First-principles data

| crystal | space group | functional | remark | energy of mixing from BaGe3 and BaSn3 in the I4/mmm structure [meV/atom] |
|---|---|---|---|---|
| BaSn2Ge | I-42m | WC | doubtful: it includes the strain energy of another functional's geometry | 19.15 |